1. antifluorite Mg2Ge [Fm-3m], neutral Mg vacancy, 24-atom cell: PBEsol average nearest-neighbor outward relaxation at the defect site 0.033 angstrom, greatest distance moved by any host atom 0.125 angstrom
2. CuPt-ordered InGaSb<sub>2</sub>, neutral Sb-on-Ga antisite defect (SbGa), supercell of 28 atoms: PBEsol average nearest-neighbor outward relaxation at the defect site 0.253 angstrom, greatest distance moved by any host atom 0.327 angstrom
3. cobalt(II) fluoride [P4<sub>2</sub>/mnm], neutral F-site vacancy (VF), supercell of 24 atoms: PBEsol average nearest-neighbor outward relaxation at the defect site -0.125 angstrom, greatest distance moved by any host atom 0.143 angstrom
4. Hf<sub>2</sub>TaC<sub>3</sub> [I4/mmm], neutral Ta-site vacancy (VTa), supercell of 30 atoms: PBE average nearest-neighbor outward relaxation at the defect site 0.118 angstrom, greatest distance moved by any host atom 0.155 angstrom
5. Mg<sub>4</sub>AlNbO<sub>8</sub> [I-4], neutral Mg-site vacancy (VMg), supercell of 28 atoms: PBE average nearest-neighbor outward relaxation at the defect site 0.274 angstrom, greatest distance moved by any host atom 0.572 angstrom
6. InGaS<sub>2</sub> [P-6m2], neutral Ga-site vacancy (VGa), supercell of 32 atoms: PBE+D3(BJ) average nearest-neighbor outward relaxation at the defect site 0.104 angstrom, greatest distance moved by any host atom 1.015 angstrom
7. K<sub>2</sub>Hg<sub>2</sub>BiSb [P-6m2], neutral Bi-on-Sb antisite defect (BiSb), supercell of 24 atoms: PBEsol average nearest-neighbor outward relaxation at the defect site 0.056 angstrom, greatest distance moved by any host atom 0.056 angstrom
8. zinc tin nitride [R3m], neutral Sn-site vacancy (VSn), supercell of 28 atoms: PBEsol average nearest-neighbor outward relaxation at the defect site 0.183 angstrom, greatest distance moved by any host atom 0.303 angstrom